With r²SCAN, we obtain for Al16Ti7RuO40 (space group Fmm2) a modulus of rigidity of 102 GPa and a Young's modulus (Y) of 263 GPa.
With r²SCAN, we obtain for MoSi2-type Ti2Zn a modulus of rigidity of 60 GPa and a Young's modulus (Y) of 154 GPa.
With r²SCAN, we obtain for Fe2Co13 (space group C2/m) a modulus of rigidity of 107 GPa and a Young's modulus (Y) of 273 GPa.
Calculations on Ta2Nb5Ir (space group I4/mmm) with r²SCAN yield a modulus of rigidity of 79 GPa and a Young's modulus (Y) of 212 GPa.
With r²SCAN, we obtain for MnSc2Se4 (space group Fd-3m) a modulus of rigidity of 24 GPa and a Young's modulus (Y) of 63 GPa.
Calculations on Cu3InO6 (space group R-3m) with r²SCAN yield a modulus of rigidity of 23 GPa and a Young's modulus (Y) of 61 GPa.
With r²SCAN+D4, we obtain for TmBiTe3 (space group R3m) a modulus of rigidity of 19 GPa and a Young's modulus (Y) of 45 GPa.
Calculations on YHfZr2N4 (space group Cmmm) with r²SCAN yield a modulus of rigidity of 164 GPa and a Young's modulus (Y) of 401 GPa.
With r²SCAN+rVV10, we obtain for Zn7P10 (space group Fdd2) a modulus of rigidity of 49 GPa and a Young's modulus (Y) of 121 GPa.
With r²SCAN, we obtain for PdTeI (space group P42/mmc) a modulus of rigidity of 16 GPa and a Young's modulus (Y) of 41 GPa.
With r²SCAN, we obtain for Ca7AgV8O16 (space group C2) a modulus of rigidity of 89 GPa and a Young's modulus (Y) of 224 GPa.
Calculations on Ag4P2S7 (space group C2/c) with r²SCAN+rVV10 yield a modulus of rigidity of 16 GPa and a Young's modulus (Y) of 43 GPa.
With r²SCAN, we obtain for Ni2N (space group Pnnm) a modulus of rigidity of 62 GPa and a Young's modulus (Y) of 168 GPa.
Calculations on La4Bi2Te (space group I4/mmm) with r²SCAN+rVV10 yield a modulus of rigidity of 30 GPa and a Young's modulus (Y) of 77 GPa.
With r²SCAN+rVV10, we obtain for Hg2SnS2Br2 (space group P21/c) a modulus of rigidity of 9 GPa and a Young's modulus (Y) of 25 GPa.
With r²SCAN+U, we obtain for orthorhombic LuGaO3 a modulus of rigidity of 96 GPa and a Young's modulus (Y) of 249 GPa.